First-principles data

Al2Bi3GaH3Rb3 in R3, +1% uniaxial strain along [1-100]
functional: hybrid DFT (HSE06)
remark: doubtful: two programs disagree under PBEsol
shortest distance from H to its first shell of neighbours: 1.642 Å
longest distance from H to its first shell of neighbours: 1.654 Å